We ran CCSD(T)//ωB97X-D3(BJ) on gaseous TaCl2(OMe) (name: dichloro(methoxo)tantalum) (remark: not checked against measurements) and found that its vertical IP is 7.00 eV, its adiabatic ionisation energy is 6.91 eV, its VEA is 0.60 eV, its electron affinity (adiabatic) is 0.85 eV and its vertical detachment energy (VDE) of the anion is 1.21 eV.
We ran PBE0-D3(BJ)//ωB97X-D3(BJ) on gaseous Si(OMe)3(OAc) (name: (acetato)trimethoxysilane) (remark: not checked against measurements) and found that its vertical IP is 9.80 eV and its adiabatic ionisation energy is 9.09 eV.
When gaseous MnF (name: manganese monofluoride) is calculated with r²SCAN-D4//ωB97X-D3(BJ) (remark: not checked against measurements), the vertical IP is 8.28 eV, the adiabatic ionisation energy is 8.13 eV, the VEA is 0.93 eV, the electron affinity (adiabatic) is 0.94 eV and the vertical detachment energy (VDE) of the anion is 0.99 eV.
We ran B2GP-PLYP-D3(BJ)//ωB97X-D3(BJ) on gaseous Sn(SiH3)2 (name: bis(silyl)tin) (remark: not checked against measurements) and found that its vertical IP is 8.23 eV, its IP_ad (cation rearranges during geometry optimization) is 7.37 eV, its VEA is 1.68 eV, its electron affinity (adiabatic) is 1.85 eV and its vertical detachment energy (VDE) of the anion is 1.97 eV.
When gaseous Zr(MeCp)Me (name: methyl(methylcyclopentadienyl)zirconium) is calculated with r²SCAN-D4//ωB97X-D3(BJ) (remark: not checked against measurements), the vertical IP is 5.92 eV, the adiabatic ionisation energy is 5.65 eV and the VEA is 0.47 eV.
We ran B2GP-PLYP-D3(BJ)//ωB97X-D3(BJ) on gaseous Zr(NHMe)(OMe)3 (name: trimethoxo(methylamido)zirconium) (remark: not checked against measurements) and found that its vertical IP is 8.14 eV and its adiabatic ionisation energy is 7.46 eV.
We ran PBE0-D3(BJ)//ωB97X-D3(BJ) on gaseous HfF4(OH2) (name: aquatetrafluorohafnium) (remark: not checked against measurements) and found that its vertical IP is 13.21 eV, its VEA is 0.24 eV, its adiabatic electron affinity (anion is a weakly bound complex of fragments) is 0.18 eV and its VDE (fragmented anion, loosely held together) is 2.70 eV.
We ran r²SCAN-D4//ωB97X-D3(BJ) on gaseous BClBr2 (name: dibromochloroborane) (remark: this method's mean absolute error is over its lab check's limit) and found that its vertical IP is 10.27 eV.
When gaseous Ir(MeCp)(C4H6) (name: (butadiene)(methylcyclopentadienyl)iridium) is calculated with PBE0-D3(BJ)//ωB97X-D3(BJ) (remark: not checked against measurements), the vertical IP is 7.13 eV and the adiabatic ionisation energy is 6.68 eV.
We ran ωB97M-V//ωB97X-D3(BJ) on gaseous Ta(NtBu)(NEtMe) (name: (tert-butylimido)(ethylmethylamido)tantalum) (remark: not checked against measurements) and found that its vertical IP is 6.17 eV, its IP_ad (cation rearranges during geometry optimization) is 5.86 eV, its VEA is 0.36 eV and its electron affinity (adiabatic) is 0.70 eV.
When gaseous SiCl2(NEt2) (name: dichloro(diethylamido)silicon) is calculated with PBE0-D3(BJ)//ωB97X-D3(BJ) (remark: not checked against measurements), the vertical IP is 7.62 eV, the adiabatic ionisation energy is 6.58 eV, the VEA is 1.02 eV, the electron affinity (adiabatic) is 2.14 eV and the vertical detachment energy (VDE) of the anion is 3.11 eV.
We ran B2GP-PLYP-D3(BJ)//ωB97X-D3(BJ) on gaseous NH2OH (name: hydroxylamine) and found that its vertical IP is 10.61 eV and its adiabatic ionisation energy is 9.06 eV.
We ran B2GP-PLYP-D3(BJ)//ωB97X-D3(BJ) on gaseous SnMe(OMe) (name: methoxo(methyl)tin) (remark: not checked against measurements) and found that its vertical IP is 8.35 eV, its adiabatic ionisation energy is 8.03 eV, its VEA is 0.47 eV, its electron affinity (adiabatic) is 0.62 eV and its vertical detachment energy (VDE) of the anion is 0.82 eV.
When gaseous ZrF(OH)2 (name: fluorodihydroxozirconium) is calculated with B2GP-PLYP-D3(BJ)//ωB97X-D3(BJ) (remark: not checked against measurements), the vertical IP is 7.03 eV, the adiabatic ionisation energy is 6.83 eV, the VEA is 0.42 eV, the electron affinity (adiabatic) is 0.50 eV and the vertical detachment energy (VDE) of the anion is 0.81 eV.
When gaseous In(SiH3)2 (name: bis(silyl)indium) is calculated with ωB97M-V//ωB97X-D3(BJ) (remark: not checked against measurements), the vertical IP is 6.87 eV, the adiabatic ionisation energy is 6.01 eV, the VEA is 1.29 eV, the electron affinity (adiabatic) is 2.00 eV and the vertical detachment energy (VDE) of the anion is 2.51 eV.
We ran CCSD(T)//ωB97X-D3(BJ) on gaseous TaF(OH) (name: fluoro(hydroxo)tantalum) (remark: not checked against measurements; a ground state's spin is unsure) and found that its vertical IP is 7.65 eV, its adiabatic ionisation energy is 7.39 eV, its VEA is 1.06 eV, its electron affinity (adiabatic) is 1.09 eV and its vertical detachment energy (VDE) of the anion is 1.11 eV.
We ran r²SCAN-D4//ωB97X-D3(BJ) on gaseous HfH3 (name: hafnium trihydride) (remark: not checked against measurements) and found that its vertical IP is 7.91 eV, its adiabatic ionisation energy is 7.45 eV and its VEA is 0.52 eV.
We ran B2GP-PLYP-D3(BJ)//ωB97X-D3(BJ) on gaseous In(CH2Ph)Cl2 (name: (benzyl)dichloroindium) (remark: not checked against measurements) and found that its vertical IP is 8.77 eV, its adiabatic ionisation energy is 8.33 eV, its VEA is 0.46 eV, its electron affinity (adiabatic) is 1.84 eV and its vertical detachment energy (VDE) of the anion is 2.78 eV.
When gaseous ClF4 (name: chlorine tetrafluoride) is calculated with PBE0-D3(BJ)//ωB97X-D3(BJ) (remark: not checked against measurements), the vertical IP is 12.74 eV, the adiabatic ionisation energy is 11.15 eV, the VEA is 3.67 eV, the electron affinity (adiabatic) is 5.15 eV and the vertical detachment energy (VDE) of the anion is 6.16 eV.
We ran PBE0-D3(BJ)//ωB97X-D3(BJ) on gaseous Ir(CO)(PF3) (name: carbonyl(trifluorophosphine)iridium) (remark: not checked against measurements) and found that its vertical IP is 8.43 eV, its electron affinity (adiabatic) is 2.22 eV and its vertical detachment energy (VDE) of the anion is 2.93 eV.
When gaseous AlBr3(OMe2) (name: tribromo(dimethyl ether)aluminium) is calculated with ωB97M-V//ωB97X-D3(BJ) (remark: not checked against measurements), the vertical IP is 10.02 eV, the adiabatic ionisation energy is 9.34 eV, the adiabatic electron affinity (anion is a weakly bound complex of fragments) is 0.28 eV and the VDE (fragmented anion, loosely held together) is 2.73 eV.
When gaseous PCl3 (name: phosphorus trichloride) is calculated with B2GP-PLYP-D3(BJ)//ωB97X-D3(BJ), the vertical IP is 10.36 eV.
We ran CCSD(T)//ωB97X-D3(BJ) on gaseous MoH2F (name: fluorodihydridomolybdenum) (remark: not checked against measurements) and found that its vertical IP is 9.10 eV, its IP_ad (cation rearranges during geometry optimization) is 8.16 eV, its VEA is 0.73 eV, its electron affinity (adiabatic) is 1.51 eV and its vertical detachment energy (VDE) of the anion is 2.15 eV.
We ran B2GP-PLYP-D3(BJ)//ωB97X-D3(BJ) on gaseous Y(vinyl)Cl2 (name: dichloro(vinyl)yttrium) (remark: not checked against measurements) and found that its vertical IP is 9.91 eV, its IP_ad (cation rearranges during geometry optimization) is 8.69 eV, its VEA is 0.81 eV, its electron affinity (adiabatic) is 1.08 eV and its vertical detachment energy (VDE) of the anion is 1.29 eV.
We ran r²SCAN-D4//ωB97X-D3(BJ) on gaseous ZnMe(iPr) (name: isopropyl(methyl)zinc) (remark: this method's mean absolute error is over its lab check's limit) and found that its vertical IP is 8.31 eV.
We ran r²SCAN-D4//ωB97X-D3(BJ) on gaseous Be(OH)2 (name: dihydroxoberyllium) (remark: not checked against measurements) and found that its vertical IP is 11.26 eV and its adiabatic ionisation energy is 11.03 eV.
When gaseous SnH(NMe2)2 (name: bis(dimethylamido)hydridotin) is calculated with PBE0-D3(BJ)//ωB97X-D3(BJ) (remark: not checked against measurements), the vertical IP is 6.75 eV, the adiabatic ionisation energy is 6.35 eV, the VEA is 1.19 eV, the electron affinity (adiabatic) is 1.92 eV and the vertical detachment energy (VDE) of the anion is 2.22 eV.
We ran PBE0-D3(BJ)//ωB97X-D3(BJ) on gaseous hfac (name: the neutral radical of the hexafluoroacetylacetonato ligand) (remark: not checked against measurements) and found that its vertical IP is 10.88 eV, its VEA is 3.68 eV and its vertical detachment energy (VDE) of the anion is 4.31 eV.
When gaseous MoS2 (name: molybdenum disulfide) is calculated with PBE0-D3(BJ)//ωB97X-D3(BJ) (remark: not checked against measurements), the vertical IP is 8.25 eV, the adiabatic ionisation energy is 8.15 eV, the VEA is 2.25 eV, the electron affinity (adiabatic) is 2.61 eV and the vertical detachment energy (VDE) of the anion is 2.97 eV.
We ran ωB97M-V//ωB97X-D3(BJ) on gaseous InEt2(hmds) (name: (bis(trimethylsilyl)amido)diethylindium (INCA-1)) (remark: not checked against measurements) and found that its vertical IP is 7.94 eV, its adiabatic ionisation energy is 7.42 eV, its electron affinity (adiabatic) is 0.64 eV and its vertical detachment energy (VDE) of the anion is 1.64 eV.
We ran B2GP-PLYP-D3(BJ)//ωB97X-D3(BJ) on gaseous MoOCl (name: chlorooxomolybdenum) (remark: not checked against measurements) and found that its vertical IP is 8.36 eV, its adiabatic ionisation energy is 8.21 eV and its VEA is 1.39 eV.
When gaseous LaMe (name: methyllanthanum) is calculated with B2GP-PLYP-D3(BJ)//ωB97X-D3(BJ) (remark: not checked against measurements; not a one-electron transition, so may not be a spectrum's first strong band), the vertical IP is 5.49 eV.